Simulation summary

Calculations on Co_2 on low-temperature (α) cristobalite SiO2(101), 4.9 Cl·nm⁻² (energetically preferred 3D or upright adsorption geometry) with r2SCAN+rVV10 yield a d_min(Co-Co) in the cluster of 2.18 Å, a shortest distance to a surface Cl atom of 2.35 Å, a total Bader charge of the cluster of 0.10 e, a net Hirshfeld spin moment of the cluster of 4.0 μ_B and an adhesion energy relative to the free cluster frozen in its supported geometry (positive = bound) of 0.66 eV.